First-principles data

r²SCAN+U predicts that trigonal PbCrAsO6 (space group No. 149) has an average Bader charge of Pb of 1.61 e, an average Bader charge of Cr of 2.17 e, an average Bader charge of As of 2.86 e and an average Bader charge of O of -1.11 e.
r2SCAN meta-GGA predicts that orthorhombic Ca2Rh2As (space group No. 43) has an average Bader charge of Ca of 1.35 e, an average Bader charge of Rh of -1.04 e and an average Bader charge of As of -0.62 e.
r2SCAN meta-GGA predicts that cubic Ba6Sr2Pd (space group No. 225) has an average Bader charge of Ba of 0.58 e, an average Bader charge of Sr of -0.81 e and an average Bader charge of Pd of -1.87 e.
r2SCAN meta-GGA predicts that tetragonal FeCo5Ga4 (space group No. 123) has an average Bader charge of Fe of 0.34 e, an average Bader charge of Co of -0.30 e and an average Bader charge of Ga of 0.29 e.
r²SCAN+rVV10 predicts that BaCeCuTeS2 (space group Cmcm) has an average Bader charge of Ba of 1.46 e, an average Bader charge of Ce of 1.80 e, an average Bader charge of Cu of 0.28 e, an average Bader charge of Te of -1.04 e and an average Bader charge of S of -1.25 e.
r2SCAN meta-GGA gives C15b Laves phase CaMgNi4 an average Bader charge of Ca of 1.24 e, an average Bader charge of Mg of 1.54 e and an average Bader charge of Ni of -0.70 e.
r2SCAN meta-GGA gives tetragonal La5Co2Pt (space group No. 140) an average Bader charge of La of 0.95 e, an average Bader charge of Co of -1.35 e and an average Bader charge of Pt of -2.03 e.
r2SCAN meta-GGA predicts that orthorhombic Y4NiGe8 (space group No. 25) has an average Bader charge of Y of 1.66 e, an average Bader charge of Ni of -0.58 e and an average Bader charge of Ge of -0.76 e.
r2SCAN meta-GGA predicts that La2MnZnC (space group P4/mmm) has an average Bader charge of La of 1.36 e, an average Bader charge of Mn of 0.22 e, an average Bader charge of Zn of -1.11 e and an average Bader charge of C of -1.84 e.
r2SCAN meta-GGA predicts that monoclinic Ca3Rh2H (space group No. 15) has an average Bader charge of Ca of 1.26 e, an average Bader charge of Rh of -1.67 e and an average Bader charge of H of -0.45 e.
r2SCAN meta-GGA predicts that tetragonal Zr2VNi (space group No. 123) has an average Bader charge of Zr of 1.02 e, an average Bader charge of V of -0.55 e and an average Bader charge of Ni of -1.48 e.
r2SCAN meta-GGA gives La2Co2Ga2N (space group C2/m) an average Bader charge of La of 1.51 e, an average Bader charge of Co of -0.18 e, an average Bader charge of Ga of -0.59 e and an average Bader charge of N of -1.50 e.
r2SCAN meta-GGA predicts that monoclinic CdScO(AsO4) (space group No. 15) has an average Bader charge of Cd of 1.38 e, an average Bader charge of Sc of 2.15 e, an average Bader charge of As of 2.83 e and an average Bader charge of O of -1.27 e.
r2SCAN meta-GGA predicts that rhombohedral AcRh2Sn (space group No. 166) has an average Bader charge of Ac of 1.67 e, an average Bader charge of Rh of -0.92 e and an average Bader charge of Sn of 0.16 e.
r2SCAN meta-GGA gives Mn5Sb4 (space group P-6m2) an average Bader charge of Mn of 0.51 e and an average Bader charge of Sb of -0.64 e.
r2SCAN meta-GGA predicts that cubic ScTaRh6 (space group No. 225) has an average Bader charge of Sc of 1.61 e, an average Bader charge of Ta of 1.53 e and an average Bader charge of Rh of -0.52 e.
r²SCAN+U gives triclinic LiV3O3F7 (space group No. 1) an average Bader charge of Li of 0.92 e, an average Bader charge of V of 2.29 e, an average Bader charge of O of -0.92 e and an average Bader charge of F of -0.72 e.
r2SCAN meta-GGA gives tetragonal Mg2MnPt9 (space group No. 123) an average Bader charge of Mg of 1.66 e, an average Bader charge of Mn of 1.13 e and an average Bader charge of Pt of -0.49 e.
r2SCAN meta-GGA gives cubic LaYMgZn (space group No. 216) an average Bader charge of La of 0.83 e, an average Bader charge of Y of 1.21 e, an average Bader charge of Mg of -0.46 e and an average Bader charge of Zn of -1.58 e.
r²SCAN+rVV10 predicts that monoclinic C7H7NS5 (space group No. 14) has an average Bader charge of C of -0.07 e, an average Bader charge of H of 0.09 e, an average Bader charge of N of -1.33 e and an average Bader charge of S of 0.24 e.
r2SCAN meta-GGA gives cubic Sr2IrNbO6 (space group No. 225) an average Bader charge of Sr of 1.65 e, an average Bader charge of Ir of 1.57 e, an average Bader charge of Nb of 2.76 e and an average Bader charge of O of -1.27 e.
r2SCAN meta-GGA gives Rh3Cu5 (space group Cmmm) an average Bader charge of Rh of -0.25 e and an average Bader charge of Cu of 0.15 e.
r2SCAN meta-GGA gives tetragonal Pt2AlSi (space group No. 99) an average Bader charge of Pt of -1.60 e, an average Bader charge of Al of 2.16 e and an average Bader charge of Si of 1.04 e.
r2SCAN meta-GGA predicts that tetragonal Sr2Pd4AgIn3 (space group No. 115) has an average Bader charge of Sr of 1.44 e, an average Bader charge of Pd of -0.84 e, an average Bader charge of Ag of -0.25 e and an average Bader charge of In of 0.24 e.